DFT results

At the r2SCAN+rVV10 level, K2CuTaS4 (Fddd) shows a calculated E_g^dir (with SOC) of 2.66 eV.

According to DFT (r2SCAN), NaCa2AcO4 (I4/mmm) has a calculated E_g^dir (with SOC) of 2.98 eV.

At the DFT (r2SCAN) level, Rb2KNpO5 (Immm) shows a calculated E_g^dir (with SOC) of 1.01 eV.

According to r2SCAN+rVV10, KTl2Pb2Br7 (Imm2) has a calculated E_g^dir (with SOC) of 2.47 eV.